Calculated properties

Formula & Symmetry & Case & Theory & Remark & Density of states within about 0.2 eV of the Fermi energy [states/eV per atom] \\
\hline
Cr3Si-type Nb$_3$Si & - & - & TPSS & doubtful & 1.277 \\
ordered Zr$_{0.5}$Hf$_{0.5}$Si & P2$_1$/m & on the lattice of ZrTiSi2 & PBEsol & - & 0.229 \\